Q: What does r²SCAN give for the 14 O atoms (those within 4 Å of the defect) at an O vacancy holding one H (charge -1; as H on metal; the missing O was bonded to 1 In and 2 Ga; nearest metals Ga at 1.7 Å, Ga at 1.9 Å, In at 1.9 Å, In at 3.2 Å and In at 3.3 Å) in amorphous In-Ga oxide (In:Ga = 2:1) (remark: not checked against measurements; a learned potential made the glass; it may ionize in a larger cell; metals trap two of the electrons, and in HSE06 such forms are almost never as stable as charge +1; without the cell's charged background, about 0.2 eV higher per unit of positive charge)?
A: The average initial-state O 1s BE shift vs. the same atoms in the defect-free cell is -0.06 eV.

Task: estimate the r²SCAN result for the 10 O atoms (those within 4 Å of the defect) at an O vacancy (charge 0; the missing O was bonded to 3 Ga; nearest metals Ga at 1.4 Å, Ga at 1.7 Å, Ga at 2.4 Å, Zn at 3.4 Å and Zn at 3.7 Å) in amorphous Ga-Zn oxide (Ga:Zn = 1:2) (remark: not checked against measurements; a learned potential made the glass; includes a lasting rearrangement of the glass).
Answer: average initial-state O 1s BE shift vs. the same atoms in the defect-free cell -0.15 eV

Q: What does r²SCAN give for the 11 O atoms (those within 4 Å of the defect) at an O vacancy holding one H (charge +1; as H on metal; the missing O was bonded to 3 In and 1 Zn; nearest metals In at 1.9 Å, In at 2.3 Å, In at 2.3 Å, Zn at 2.7 Å and In at 3.3 Å) in amorphous In-Zn-O with In:Zn = 2:1 (remark: not checked against measurements; a learned potential made the glass; without the cell's charged background, about 0.2 eV higher per unit of positive charge)?
A: The average initial-state O 1s BE shift vs. the same atoms in the defect-free cell is 0.08 eV.

Q: What does r²SCAN give for the 10 O atoms (those within 4 Å of the defect) at an O vacancy (charge +2; the missing O was bonded to 1 In and 3 Zn; nearest metals Zn at 2.4 Å, In at 2.4 Å, Zn at 2.5 Å, Zn at 2.7 Å and Zn at 2.9 Å) in amorphous In-Zn-O with In:Zn = 1:3 (remark: not checked against measurements; a learned potential made the glass; without the cell's charged background, about 0.2 eV higher per unit of positive charge)?
A: The average initial-state O 1s BE shift vs. the same atoms in the defect-free cell is 0.33 eV.

Task: estimate the r²SCAN result for the 15 O atoms (those within 4 Å of the defect) at an O vacancy with one H 3.1 Å away (charge -1; as H on metal; the missing O was bonded to 1 In, 2 Ga and 1 Zn; the metals nearest to the vacant site are Zn at 1.6 Å, In at 2.0 Å, Ga at 2.3 Å, In at 3.2 Å and Ga at 3.4 Å) in low-density amorphous InGaZnO₄ (5.24 g/cm³) (remark: not checked against measurements; a learned potential made the glass; it may ionize in a larger cell; metals trap two of the electrons, and in HSE06 such forms are almost never as stable as charge +1; without the cell's charged background, about 0.2 eV higher per unit of positive charge).
Answer: average initial-state O 1s BE shift vs. the same atoms in the defect-free cell -0.11 eV

Q: What does r²SCAN give for the 10 non-hydroxyl O atoms (those within 4 Å of the defect) at interstitial H (charge +1; as a hydroxyl; nearest metals Ga at 2.4 Å, Zn at 2.4 Å, Ga at 2.6 Å, Ga at 3.1 Å and Ga at 3.3 Å) in amorphous Ga-Zn-O with Ga:Zn = 2:1 (remark: not checked against measurements; a learned potential made the glass; without the cell's charged background, about 0.2 eV higher per unit of positive charge)?
A: The average initial-state O 1s BE shift vs. the same atoms in the defect-free cell is 0.17 eV.